* (100)-oriented ordered Sr3In0.5Al0.5 surface (#139), 14.3 Å thick film: DFT (LDA) (remark: doubtful) electronic DOS in a window of about ±0.2 eV centered on the Fermi energy 0.946 states/eV per atom
* (001)-oriented MnAl2Ge surface (#63), 11.8 Å thick film: DFT (r2SCAN) electronic DOS in a window of about ±0.2 eV centered on the Fermi energy 0.240 states/eV per atom, spin polarization near the Fermi level 50.53 %, largest local spin magnetic moment μ_spin 1.183 μB